DD-r2SCAN predicts that a La-for-Hf substitution neighboring an O monovacancy in m-hafnium oxide (on the O site with 3 Hf neighbours at a mean 2.08 Å, net spin 0 μB at charge -1 and 1 μB at charge -2) (remark: such barriers missed their lab check, and real ones can be far lower) has a classical activation energy for electron capture at charge -1, from the CC diagram of 0.01 eV and a Marcus barrier for electron capture in charge state -1 of 0.02 eV.